We ran HSE06 on oxygen vacancy with incorporated nitrogen near the interface between amorphous Al₂O₃ and the amorphous InGaZnO₄ beneath it (z = 2.0 Å into amorphous Al₂O₃, with z = 0 at interface 1) (remark: one site in one model; a metastable level; the glass itself may hold the carrier; includes a wider rearrangement of the stack; this method missed its lab check) and found that its +2/+1 trap level above the valence band edge of amorphous InGaZnO₄ is 2.15 eV and its +1/0 trap level above the valence band edge of amorphous InGaZnO₄ is 1.91 eV.
When model 2 of the a-SiO₂/a-InGaZnO₄ interface with a nearby oxygen vacancy (z = 0.5 Å into amorphous InGaZnO₄, with z = 0 at interface 2) is calculated with HSE06 (remark: one site in one model; a metastable level; the glass itself may hold the carrier; this method missed its lab check), the +1/0 trap level above the valence band edge of amorphous InGaZnO₄ is 1.79 eV.